First-principles data

We ran HSE06+SOC on p-type carriers in LaYCu$_2$O$_2$Se$_2$ (P4mm, no. 99) and found that its highest power factor over relaxation time (with a coefficient of at least 100 microvolt per K, 300 K) is 7.3 ×10¹⁰ W/(m K² s).